According to r2SCAN meta-GGA, F_i in a-In-Ga-Zn-O (In:Ga:Zn = 4:1:1) (charge: -1, species: fluoride, F neighbors: In 2.08 Å, In 2.16 Å, In 2.27 Å) (remark: a learned potential made the glass) has a highest harmonic LVM wavenumber of the defect in a rigid host of 496 cm^-1 and a q_Bader of that F of -0.79 e.

At the r2SCAN meta-GGA level, F_i in a-Ga-Zn-O (Ga:Zn = 5:1) (q = -1, Ga–F–Ga bridging fluoride, bond lengths 1.94 and 1.95 Å) (remark: a learned potential made the glass) shows a highest harmonic LVM wavenumber of the defect in a rigid host of 440 cm^-1 and a q_Bader of that F of -0.78 e.

At the r2SCAN meta-GGA level, Cl interstitial in amorphous Ga2O3 (charge -1, as a chloride ion, with Cl bonded to Ga at 2.37 Å, Ga at 2.46 Å) (remark: a learned potential made the glass) shows a highest harmonic LVM wavenumber of the defect in a rigid host of 264 cm^-1 and a q_Bader of that Cl of -0.67 e.

At the r2SCAN meta-GGA level, one Cl atom replacing one O atom in amorphous In-Ga oxide (In:Ga atomic ratio 1:1) (charge +1, as a chloride ion, with Cl bonded to In at 2.50 Å, In at 2.55 Å) (remark: a learned potential made the glass) shows a highest harmonic LVM wavenumber of the defect in a rigid host of 289 cm^-1 and a q_Bader of that Cl of -0.64 e.